First-principles data

| formula | space group | case | functional | remark | result |
|---|---|---|---|---|---|
| appearance of I⁺ from gaseous CHI under electron impact (co-products: CH + 2 e⁻) | - | - | B2GP-PLYP-D3(BJ)//ωB97X-D3(BJ) | this method's mean absolute error is over its lab check's limit; a ground state's spin is unsure | E_th (thermochemical, 0 K) 12.88 eV |
| amorphous SiO2 with 4.1 OH per 100 Å² of surface | - | MoOF4 adsorbed on a full inhibitor layer of (dimethylamino)trimethylsilane (bound by SiMe3(NMe2) + H* → SiC3H9* + C2H7N; 2.8 per nm²), less one molecule per cell,, 1.45 nm² supercell | optB88-vdW//r2SCAN+rVV10 | not checked against measurements; one patch of a glass that a learned potential made; the slab has a lower form | E_ads of the molecule (negative = bound) -0.82 eV |
| gas-phase dissociative electron attachment e⁻ + C3H8 → iPr + H⁻ | - | parent molecule: propane | r2SCAN-D4//ωB97X-D3(BJ) | not checked against measurements | E_th (thermochemical, 0 K) 3.21 eV |
| a-Si3N4 with an areal density of 4.3 per nm² for NH2 and 4.3 per nm² for NH | - | reaction N-H* + HfCp(NMe2)3 → N-Hf(C5H5)(NMe2)2* + HNMe2 (HfCp(NMe2)3 = (cyclopentadienyl)tris(dimethylamido)hafnium) at a full inhibitor layer of 1,2,4-triazole (bound by triazole + NH2* → C2H2N3* + NH3; 3.4 per nm²), 1.16 nm² supercell | r2SCAN+rVV10 | an unconfirmed saddle; one patch of a glass that a learned potential made; the slab has a lower form | shorter reacting H–N bond distance at the saddle point 1.21 Å; longer of the two H-N distances involved in the reaction at the transition state 1.41 Å; shorter reacting Hf–N bond distance at the saddle point 2.21 Å; longer of the two Hf-N distances involved in the reaction at the transition state 4.25 Å |
| underdense amorphous InGaZnO4 of density 5.53 g/cm³ | - | O atom (bonded to 1 In, 2 Ga and 1 Zn; 2.70 Å from the defect) at interstitial H (charge +1; as a hydroxyl; nearest metals Zn at 2.3 Å, Ga at 2.4 Å, Zn at 2.8 Å, Zn at 2.9 Å and Zn at 3.1 Å) | LAK on r2SCAN geometries | such values missed their lab check; a learned potential made the glass | ¹⁷O QCC (C_Q) -3.68 MHz |
| substrate-free 1L black phosphorus (phosphorene) with one adsorbed In atom | - | - | HSE06 | - | charge state with the lowest formation energy at midgap E_F 1 e; maximum stable defect charge q_max 1 e; minimum stable charge state 0.00 e |
| Ir lattice-matched in-plane to an V(110) substrate | - | - | r2SCAN+rVV10 | this method missed its lab check on wetting; the slab's magnetism may be an artefact | incremental formation energy per atom of layer 2 vs. unstrained bulk metal 0.68 eV; incremental formation energy per atom of layer 3 vs. unstrained bulk metal 0.45 eV; subsurface burial energy of the first monolayer, per atom (negative if burial is favored) 0.35 eV |
| hydroxylated monoclinic ZrO2(-111), with 4.5 bridging OH per nm² | - | methoxo(methyl)bis(methylcyclopentadienyl)hafnium adsorbed, 1.33 nm² cell | optB88-vdW//r2SCAN+rVV10 | not checked against measurements; includes a rearrangement of the surface | E_ads of the molecule (negative = bound) -1.61 eV |
| amorphous indium gallium oxide with an atomic In:Ga ratio of 3:1 | - | O atom (bonded to 4 In; 3.50 Å from the defect) at an O vacancy (charge 0; the missing O was bonded to 2 In and 1 Ga; nearest metals Ga at 1.6 Å, In at 2.2 Å, In at 2.6 Å, Ga at 3.0 Å and In at 3.6 Å) | HSE06 on r2SCAN geometries | such values missed their lab check; a learned potential made the glass | ¹⁷O QCC (C_Q) -2.34 MHz |
| alpha-alumina | R-3c | Nb_Al center | HSE06 | - | most positive thermodynamically stable charge state 2 e; lowest thermodynamically stable charge state -1 e |
| dissociative electron attachment to gas-phase TaHCl yielding Cl⁻ and TaH | - | - | PBE0-D3(BJ)//ωB97X-D3(BJ) | not checked against measurements; includes a large, rough spin-orbit shift; a ground state's spin is unsure | E_th (thermochemical, 0 K) 1.50 eV |
| monoclinic hafnium oxide | P2_1/c | Mn_Hf center, overall spin moment 3 μB when the defect charge is 0, 4 μB when it is -1 | DD-r2SCAN | such barriers missed their lab check, and real ones can be far lower | Marcus barrier for electron capture in charge state 0 1.74 eV |
| isolated neutral F–Mo atom pair | - | most stable electronic state found, E = 0 for the dissociated atoms | scalar-relativistic ωB97M-V | not checked against measurements | interatomic potential at 1.1 Å 26.37 eV; interatomic potential at 1.2 Å 14.40 eV; interatomic potential at 1.3 Å 6.915 eV; interatomic potential at 1.4 Å 2.340 eV; interatomic potential at 1.5 Å -1.111 eV; interatomic potential at 1.6 Å -3.156 eV |
| gas-phase reaction ZnH(NEtMe) → ZnH + NEtMe | - | - | PBE0-D3(BJ) | - | Zn-N internuclear distance to the outgoing ligand in the undissociated reactant 1.807 Å; total Mayer-Wiberg bond order to the leaving ligand 0.44; relaxed force constant of the dissociating bond 344 N/m; atoms-in-molecules (AIM) charge on the leaving ligand in the reactant -0.54 e; vertical bond dissociation energy, electronic energy only 297 kJ/mol |
| gaseous GeMe3(acac) | - | name: (acetylacetonato)trimethylgermane | binary-encounter-Bethe (BEB) theory on Hartree-Fock orbitals with an ωB97M-V threshold | not checked against measurements | rate coefficient for ionization by electron impact (Maxwell–Boltzmann distribution, k_BT_e = 2 eV) 5.5e-16 m³/s; rate coefficient for ionization by electron impact (Maxwell–Boltzmann distribution, k_BT_e = 3 eV) 4.3e-15 m³/s; rate coefficient for ionization by electron impact (Maxwell–Boltzmann distribution, k_BT_e = 5 eV) 2.9e-14 m³/s; rate coefficient for ionization by electron impact (Maxwell–Boltzmann distribution, k_BT_e = 10 eV) 1.6e-13 m³/s |
| reaction ZnCl2(AsH3)(g) → ZnCl(AsH3)(g) + Cl(g) | - | - | CCSD(T)//ωB97X-D3(BJ) | not checked against measurements | bond strength (BDE, 0 K) 4.56 eV |